Computed values

Q: What does LAK + Landauer transport give for the interface of fcc Cu(111) with overlying CsCl-type IrAl(110) (written bottom/top, 12:5 surface unit cells matched, mismatch strain up to 1.7%, each crystal twisted by 5° from the previous one (close-packed rows)) (remark: the same calculation in r2SCAN missed its lab check on sharp joins of pure metals; an idealized interface)?
A: The ASR (area-specific resistance) is 6.27 fΩ m², the R̄ (incident from bottom Cu) is 89.5 %, the average reflection probability of electrons arriving from the overlying IrAl is 58.4 % and the Landauer–Büttiker conductance per unit area is 0.1178 ×10¹⁵ S/m².

Q: What does rev-vdW-DF2 give for the loss of one H atom from adsorbed RuH₂(PF₃) to the Ru(0001) surface, leaving RuH(PF₃)* and H* (remark: this method puts whole depositions too far uphill; a bond is so stretched that an adsorbate may be little more than its pieces; a ligand is bound by another atom than usual)?
A: The reaction energy for separately adsorbed reactants and products is -0.56 eV.

Q: What does HISS give for Ru on Al's site in alpha-Al2O3 (R-3c) (net spin 0 μB at charge -1 and 1 μB at charge -2) (remark: one charge is never the lowest (negative U); the carrier changes its orbital on the way; from an extrapolated curve; such barriers missed their lab check, and real ones can be far lower)?
A: The height of the crossing point above the initial-state minimum in the configuration coordinate diagram, electron capture at q = -1 is 0.10 eV.

Task: estimate the r2SCAN+rVV10 result for SiCl₄ on fluorinated bixbyite In₂O₃(111) (3.4 bridging F/nm²) (associative (non-dissociative) adsorption at 0.56 nm⁻²) (remark: at best metastable, as a reacted form is lower in r2SCAN+rVV10; a bond of the surface opens).
Answer: adsorbate net charge from Bader analysis 0.17 e and VL shift upon adsorption 0.02 eV

Task: estimate the r2SCAN+rVV10 result for the reaction Si-O + HF → Si-F + H-O of one molecule with one Si-O bond in PSG with a 1:8 P:Si atomic ratio (modeled as Si₃₂P₄O₇₄) (at the bond with the most stable TS found) (remark: barely checked against measurements; the glass is a bond-switching model; probably about 0.2 eV too low, to judge by coupled cluster on molecules; the molecule may have easier ways to react).
Answer: E_act with respect to the molecule's most favorable state next to the bond 0.88 eV

Q: What does DFT-HSE06 give for an O vacancy with added H near the interface of amorphous Al2O3 on amorphous InGaZn4O7 (0.7 Å into the amorphous Al2O3 from interface 1) (remark: one site in one model)?
A: The total spin moment in charge state +1 is 0.00 μ_B, the distance from the H atom to its nearest bonded neighbor, Al, in the +1 charge state is 1.704 Å and the IAO partial charge on H (charge state +1) is -0.34 e.

Q: What does transition-state theory on HSE06-D3(BJ)//r2SCAN+rVV10 give for the reaction H* + H* → H2(g) (recombinative desorption) at the two atoms of one dimer (Si-H and Si-H) on clean Si(001)-(2×1) apart from the reaction site (surface supercell of 2.36 nm²) (remark: r2SCAN+rVV10 missed its lab check on barriers)?
A: The common logarithm of the reaction rate constant over the barrier (s⁻¹) at T = 400 °C is -4.2, the common logarithm of the reaction rate constant over the barrier (s⁻¹) at T = 600 °C is -0.2, the common logarithm of the reaction rate constant over the barrier (s⁻¹) at T = 800 °C is 2.4 and the common logarithm of the reaction rate constant over the barrier (s⁻¹) at T = 1000 °C is 4.2.

Task: estimate the LAK on r2SCAN geometries result for a Zn atom (bonded to 5 O; to 4 O without the defect; 3.71 Å from the defect) at an O vacancy holding one H (charge -1; as H on metal; the missing O was bonded to 1 In and 2 Ga; nearest metals Ga at 1.5 Å, Zn at 1.6 Å, Zn at 2.3 Å, Ga at 2.5 Å and Ga at 3.0 Å) in non-crystalline InGaZnO₄ (remark: such values missed their lab check; a learned potential made the glass; metals trap two of the electrons, and in HSE06 such forms are almost never as stable as charge +1).
Answer: C_Q (e²qQ/h) of ⁶⁷Zn 21.3 MHz

Q: What does optB88-vdW//r2SCAN+rVV10 give for MoCl5 adsorbed on a full inhibitor layer of (dimethylamino)trimethylsilane (bound by SiMe3(NMe2) → SiC3H9* + C2H6N*; 1.3 per nm²) on bare C54-TiSi₂(001) slab (supercell area of 1.57 nm²) (remark: not checked against measurements; includes a rearrangement of the surface; the slab has a lower form)?
A: The energy change on adsorption of the intact molecule (negative if bound) is -6.47 eV.

Task: estimate the r2SCAN + Boltzmann transport with a constant mean free path result for hexagonal Ni₂P (r2SCAN-optimized geometry) (remark: this method missed its lab check; a component's sign depends on the scattering that is assumed).
Answer: ordinary Hall coefficient R0 at 295 K in a weak field parallel to a (negative for electron-like carriers) 1.57 ×10⁻¹⁰ m³/C, RH (ordinary, B → 0, B ∥ c, T = 295 K, negative if electron-like) 1.97 ×10⁻¹⁰ m³/C and direction-averaged ordinary low-field Hall coefficient RH at 295 K (negative for electrons) 1.70 ×10⁻¹⁰ m³/C

Q: What does r2SCAN+rVV10 give for a free-standing (100) film of 6 cation layers cut from non-polar orthorhombic (Pbcn) HfO2 (indexed on a 4.9 × 5.7 × 5.2 Å cell, bare) (remark: not checked against measurements)?
A: The surface energy γ (mean of both faces) is 2.35 J/m^2, the relative energy ΔE referenced to monoclinic P21/c bulk is 845.7 meV per cation, the ΔE_bulk of the parent phase relative to the m-phase (P21/c) is 120.4 meV per cation and the unsigned vacuum potential jump ΔV_vac between opposite faces is 0.00 eV.

Q: What does r2SCAN on HSE06 geometries give for the C–Cu complex (C_Si–Cuᵢ) in α-quartz SiO₂ (charge 0, spin 1/2, about C2 symmetry, nucleus: O with 1 C at 1.28 Å and 1 Si at 1.67 Å, 2.82 Å from the atom with the most spin, mean of 2 alike) (remark: the sign means little, as η is near 1)?
A: The nuclear quadrupole coupling constant of ¹⁷O is -7.33 MHz.

Task: estimate the RPBE//rev-vdW-DF2 result for the reaction MoO(OH)* + H* → MoO* + H2O* on Si-terminated Mo5Si3(110) (remark: the saddle is only one stage's, and another may be higher; a lower path, on which other bonds change too, may exist; DFT didn't follow the whole path).
Answer: activation barrier with respect to the separately adsorbed reactants 1.98 eV

Task: estimate the r2SCAN+rVV10 with HSE06 band edges result for a C interstitial defect (Cᵢ) in 2H-MoTe₂ (No. 194) (Δμi = 0 for all elements, relative to the elemental phases) (remark: a lower state may be missing; not checked against measurements).
Answer: midgap formation energy 2.69 eV and q minimizing the formation energy E_f(q) at EF = Eg/2 above the VBM 0.00 e

Q: What does DFT-PBEsol give for orthorhombic Pca2_1 Hf₀.₅Zr₀.₅O₂ with Y and Ce on 6.25% and 3.12% of the cation sites and compensating V_O on 1.56% of the O sites (cell and ions relaxed to zero stress, single Zr₁₅Hf₁₄Y₂CeO₆₃ SQS cell) (remark: not checked against measurements)?
A: The mean optical dielectric constant is 5.34.

Task: estimate the DFT-PBEsol result for the Σ11 (441)/(-2-25)[1-10] asymmetric tilt grain boundary in bcc W (remark: the same calculation in r2SCAN missed its lab check).
Answer: grain boundary energy per unit area 2.713 J/m^2

Task: estimate the DFT-r2SCAN result for an O atom (neighbours Ga at 1.85 Å (which has 4 O), In at 2.17 Å (5 O), In at 2.23 Å (6 O), In at 2.56 Å (6 O); 2.81 Å from the defect) at interstitial H (charge -1; as H on metal; nearest metals In at 1.9 Å, In at 2.0 Å, Ga at 2.8 Å, Ga at 3.2 Å and In at 3.4 Å) in amorphous oxide of In and Ga in the atomic ratio 3:1 (remark: such values missed their lab check; a learned potential made the glass; usually not the lowest form at this charge).
Answer: ¹⁷O quadrupolar coupling constant C_Q -2.98 MHz and quadrupolar asymmetry parameter ηQ 0.32

Q: What does HSE06 on r2SCAN geometries give for an H atom (neighbours In at 1.98 Å (which has 4 O), In at 2.08 Å (5 O); nearest O at 2.53 and 2.58 Å) at an O vacancy holding one H (charge -1; as H on metal; the missing O was bonded to 3 In and 1 Zn; nearest metals In at 1.7 Å, In at 2.1 Å, In at 2.5 Å, In at 2.7 Å and Zn at 3.7 Å) in amorphous 3:1:2 indium-gallium-zinc oxide (remark: such values missed their lab check, which had only other elements; a learned potential made the glass; it may ionize in a larger cell; metals trap two of the electrons, and in HSE06 such forms are almost never as stable as charge +1)?
A: The ²H C_Q is 0.038 MHz and the quadrupolar asymmetry parameter ηQ is 0.11.

Q: What does harmonic transition-state theory on RPBE//rev-vdW-DF2 give for the surface reaction Al(CH₃)₂(ads) + MoF₆(ads) → Al(CH₃)₂F(ads) + MoF₅(ads) on Mo(110) (remark: a pose with a barely broken bond is lower; only an estimate, as no saddle converged)?
A: The log10 of the reverse rate constant in s⁻¹ at 300 °C, per site at unit coverages is -4.4.

Q: What does DD-PBE0 on HSE06 geometries give for Cu on Ga's site in wurtzite GaN (P63mc) (charge +1, spin 3/2, about C3v symmetry, nucleus: Ga with 4 N at 1.94 to 1.96 Å, 6.37 Å from the atom with the most spin, mean of 6 alike) (remark: the sign means little, as η is near 1)?
A: The ⁶⁹Ga quadrupole coupling constant is 2.39 MHz.

Task: estimate the r2SCAN + a Boltzmann size-effect model result for Mg2Cu (Fddd) (averaged over orientations, single crystal with fully diffuse surfaces, with a the shortest axis and c the longest) (remark: not checked against measurements; its bulk resistivity comes from a calculation that missed its lab check).
Answer: resistivity of a 5 nm wide square wire at 295 K 34.7 uOhm cm, resistivity of a 10 nm wide square wire at 295 K 20.7 uOhm cm, resistivity of a 20 nm wide square wire at 295 K 13.5 uOhm cm and resistivity of a 50 nm wide square wire at 295 K 9.12 uOhm cm

Task: estimate the r2SCAN on r2SCAN+rVV10 geometries result for the reaction Si-Si + HF → Si-F + H-Si of one molecule with one Si-Si bond in glassy SiO_x at x = 1.5 (Si₄₄O₆₆ structural model) (one typical site, d(Si–Si) = 2.33 Å, attacked Si bound to 1 O + 3 Si, leaving Si to 3 O + 1 Si, ∠(attacked–leaving–neighbor) = 105°, 110°, 115°) (remark: not checked against measurements; the glass is a bond-switching model).
Answer: reactant complex energy with respect to the isolated molecule and the empty glass 0.14 eV

Task: estimate the DFT-HSE06 result for an Os substitutional on Si (OsSi) in β-Si₃N₄ (No. 176) (spin state with total moment 1 μB for defect charge -1 and 0 μB for defect charge -2, metastable form of the defect at charge -2) (remark: one charge is never the lowest (negative U); a lower electronic state was found; such barriers missed their lab check, and real ones can be far lower).
Answer: height of the crossing point above the initial-state minimum in the configuration coordinate diagram, electron capture at q = -1 0.07 eV and Eb (Marcus), electron capture, q = -1 0.06 eV

Task: estimate the HSE06 on r2SCAN+rVV10 geometries result for Ga-doped SrTiO₃ perovskite with 1 Ga on Ti sites and 1 interstitial hydrogen per 8 f.u. (most stable of the arrangements considered, mechanically free, symmetry Pm) (remark: not checked against measurements; its symmetry isn't settled).
Answer: calculated bandgap energy 3.42 eV

Q: What does DFT-PBEsol give for layered hexagonal (held flat) AlN with Mg on 25% of the cation sites and Ta on 12.5% of the cation sites (clamped to the wurtzite phase's (0001) plane at -1% biaxial strain, one quasi-random Al30Mg12Ta6N48 cell) (remark: not checked against measurements)?
A: The relative energy with respect to the wurtzite film is 264.3 meV per formula unit.

Q: What does rev-vdW-DF2//r2SCAN+rVV10 give for the reaction OH* + CF3COOH → O2CCF3* + H2O (surface group's replacement) on hydroxylated rutile SnO₂ (110) surface with terminal and bridging OH densities of 4.7 and 4.7 nm⁻² respectively (surface supercell of 1.29 nm²) (remark: not checked against measurements; sensitive to the slab's thickness)?
A: The binding energy before reaction (negative if bound) is -0.77 eV, the ΔE_rxn from the separated reactants to the separated products is -0.05 eV, the best-site reaction energy including product desorption, from separated reactants to separated products (best of the sites found) is -0.25 eV, the energy of reaction from isolated reactants to adsorbed products, before any product desorbs is -0.60 eV and the desorption energy of the gaseous product is 0.55 eV.

Task: estimate the ωB97X-D3(BJ) result for gaseous Me2S (name: dimethyl sulfide).
Answer: length of the C–H bond 1.092 Å and length of the C–S bond 1.798 Å

Task: estimate the rev-vdW-DF2 result for the reaction SiHN(C(CH3)(NCH(CH3)2))(CH(CH3)2)* → SiN(C(CH3)(NCH(CH3)2))(CH(CH3)2)* + H* on Si-terminated CoSi2(111) (remark: not checked against measurements).
Answer: reaction energy for separately adsorbed reactants and products -0.56 eV

Task: estimate the r2SCAN+rVV10 result for monoclinic (P21/c) HfO2 with Yb on 12.5% of the cation sites and compensating vacancies on 3.12% of the O sites (stress-free, one quasi-random Hf28Yb4O62 cell) (remark: not checked against measurements).
Answer: Hill-averaged bulk modulus 199 GPa and Hill-averaged shear modulus 94 GPa

Q: What does r2SCAN+rVV10 give for rutile TiO₂ with 1 Ti replaced by Te in a supercell of 16 formula units (stress-free, space group Fmm2) (remark: not checked against measurements; its symmetry isn't settled)?
A: The effective coordination number (ECoN) of Te is 5.7, the maximum atomic displacement of Te relative to its ideal position is 0.04 Å and the maximum atomic displacement of O relative to its ideal position is 0.29 Å.

Q: What does r2SCAN+rVV10 give for the etch step *Al + *F → AlF(g) (the Al is an adatom, and takes F from the terrace) on F-covered NiAl(110) (1.1 F/nm² on the terrace) (cell area 0.92 nm²) (remark: not checked against measurements; another form of the site takes a further ligand with no barrier)?
A: The Ea is 0.08 eV, the reverse reaction barrier with the products still adsorbed is 1.59 eV and the overall activation energy with desorption included, taken as the largest climb from any state to a later one is 2.71 eV.

Q: What does PBE0-D4//rev-vdW-DF2 give for solid C6H20N4Si (SMILES CN(C)N[Si](C)(C)NN(C)C) (molecular crystal in the P-1 structure, primitive cell of 2 formula units) (remark: the same calculation in rev-vdW-DF2 missed its lab check on differences between like compounds)?
A: The sublimation energy excluding zero-point and thermal contributions is 81.9 kJ/mol, the heat of sublimation at 298 K is 75.2 kJ/mol and the D4 dispersion contribution to the static sublimation energy is 82.8 kJ/mol.